Computed values

compound & system & functional & remark & reaction threshold energy from thermochemistry at 0 K [eV] \\
\hline
gas-phase ion-pair formation e⁻ + HfCp(OH)2 → Hf(OH)2⁺ + Cp⁻ + e⁻ & - & PBE0-D3(BJ)//ωB97X-D3(BJ) & not checked against measurements & 8.96 \\
the gas-phase dissociative ionization e⁻ + GeCl3(dmp) → GeCl2(dmp)⁺ + Cl + 2 e⁻ & dmp: 3-dimethylaminopropyl & PBE0-D3(BJ)//ωB97X-D3(BJ) & not checked against measurements & 9.06 \\
gas-phase electron-impact dissociative ionization YCl2 + e⁻ → Cl⁺ + YCl + 2e⁻ & - & PBE0-D3(BJ)//ωB97X-D3(BJ) & not checked against measurements & 18.07 \\
dissociative electron attachment to gas-phase (CuCl)2 yielding CuCl⁻ and CuCl & - & CCSD(T)//ωB97X-D3(BJ) & not checked against measurements & 1.01 \\